Calculated properties

At the DFT-r2SCAN level, Co7 Rh3 (P-6m2, #187) shows a density of electronic states g(E) within roughly 0.4 eV on either side of the Fermi level of 0.794 states/eV per atom, a near-E_F spin polarization of -57.08 % and a maximum atom-resolved spin moment of 2.087 Bohr magnetons.
According to AM05, Ba1 Bi2 S1 Sr3 (I4mm, #107) has an atomic volume of 38.3 Å^3/atom.
At the DFT-r2SCAN level, a substitutional Pt impurity at the Nb site in ferroelectric lithium niobate (R3c, #161) (site fraction 1/8) shows a total magnetic moment per cell of 0.999 Bohr magnetons and a maximum atom-resolved spin moment of 0.374 Bohr magnetons.
According to DFT-r2SCAN, Co2 Fe1 Ni6 (P-1, #2) has a calculated band gap E_g of 0.00 eV.
At the DFT-r2SCAN level, Ag1 Al1 Cu5 Pt1 (11-20) (R3m, #160) (film thickness 6.2 Å) shows an electron work function of 4.73 eV.
According to SCAN+rVV10, a sheet of Fe1 S6 Ta2 (C2/m, #12) (1L) (remark: doubtful) has an electron work function of 5.57 eV.
At the DFT-PBEsol level, Co1 Ni5 (P4/mmm, #123) shows a polycrystalline transverse sound velocity of 3.521 km s⁻¹ and a Θ_D (elastic) of 535.8 K.
At the r2SCAN+SOC level, a substitutional Si impurity at the Ga site in Ca5 Ga1 Ge2 (I4/mcm, #140) (site fraction 1/4) (remark: doubtful: the average over energy may be far from the value at the Fermi level itself, and can even change the other way) shows a density of electronic states g(E) within roughly 0.4 eV on either side of the Fermi level of 0.542 states/eV per atom.
According to DFT-HSE06, a neutral Ga vacancy in defect stannite zinc gallium selenide (I-42m, #121) (35 atoms per supercell, pure elements as reference) (remark: doubtful: it includes the strain energy of another functional's geometry) has a defect formation enthalpy ΔH_f of 4.94 eV.
According to r2SCAN+D3(BJ), Cu1 Mg4 Zn1 (I422, #97) has an E_f of -0.08 eV atom⁻¹.
According to DFT-HSE06, As substituting for Te (site 3 of 4) in MgCd5Se2Te4 (P3m1) (1 in 12) has a calculated widest DOS gap near the Fermi level E_F of 1.155 eV and a calculated electronic gap between occupied and empty levels of 0.000 eV.
At the TASK level, Cs2 Ge1 I4 (I4/mmm, #139) shows a calculated widest DOS gap near the Fermi level E_F of 1.325 eV and a calculated electronic gap between occupied and empty levels of 1.325 eV.
At the MACE-MPA-0 (machine-learned potential) level, Al4 As1 P1 Sb2 (010) (Cm, #8) (film thickness 8.3 Å) shows a surface energy γ of 0.55 J/m2.
At the OFR2 level, a substitutional Sb impurity at the Mg site in Cu2 Mg1 S4 Si1 (Pmn2_1, #31) (site fraction 1/4) (remark: doubtful: it includes the strain energy of another functional's geometry) shows a substitution energy E_sub of 4.11 eV.
According to DFT-PBEsol, a substitutional Be impurity at the Bi site in Bi2 Ge3 O9 (P6_3/m, #176) (site fraction 1/4) (remark: doubtful) has a total magnetic moment per cell of 0.464 Bohr magnetons and a maximum atom-resolved spin moment of 0.031 Bohr magnetons.
According to r2SCAN+SOC, K3 S4 W1 (001) (I-43m, #217) (film thickness 11.4 Å) (remark: doubtful: it includes the strain energy of another functional's geometry) has a surface energy γ of 0.26 J/m2.
According to DFT-HSE06, a neutral Au vacancy (site 3 of 5) in Au12AgZn3 (P4/mmm) (32-atom cell) has a density of electronic states g(E) within roughly 0.4 eV on either side of the Fermi level of 0.237 states/eV per atom.
At the PBEsol+DMFT level, Al1 Ni5 (Pmmn, #59) shows a largest persistent d-electron local moment in the paramagnet of 0.200 Bohr magnetons, a largest instantaneous d-electron local moment of 1.017 Bohr magnetons and a quasiparticle mass renormalisation of 1.822.
At the PBEsol+DMFT level, Mo1 Ni2 Pt1 (100) (I-4m2, #119) (film thickness 3.6 Å) shows a largest persistent d-electron local moment in the paramagnet of 0.355 Bohr magnetons, a largest instantaneous d-electron local moment of 1.893 Bohr magnetons and a quasiparticle mass renormalisation of 1.438.
At the DFT-r2SCAN level, As substituting for O in Ba2YbReO6 (Fm-3m) (1 in 24) (remark: doubtful: the run may have ended in a false, metastable or unconverged electronic or spin state) shows a density of electronic states g(E) within roughly 0.4 eV on either side of the Fermi level of 1.008 states/eV per atom.
At the DFT-r2SCAN level, GaNbO4 (P2/c) shows an average nearest-neighbor distance around Ga (CN = 6) of 1.993 angstrom.
According to EAM (force field), Ta11 W1 (010) (Cmmm, #65) (film thickness 20.8 Å) has a surface energy γ of 1.98 J/m2.
At the r2SCAN+D3(BJ) level, Au4As4SeS3 (P1) shows an E_f of -0.13 eV atom⁻¹.
According to optB88-vdW, the (100) surface of In2Te (C2/m) (12.9 Å film) has an electron work function of 4.53 eV.